DFT results

Formula & Symmetry & Theory & Compression modulus [GPa] \\
\hline
Na$_7$O$_3$(OH) & Cmc2$_1$ & r2SCAN+rVV10 & 42 \\